Simulation summary

Crystal; Functional; Remark; Activation energy from the adsorbed reactant [eV]
SiH2OH(a) → SiH2(a) + OH(a) on the ruthenium (0001) surface; RPBE//rev-vdW-DF2; "a bond is so stretched that an adsorbate may be little more than its pieces; the barrier may be far too high, as the path may not begin at the reactant's lowest pose"; 1.34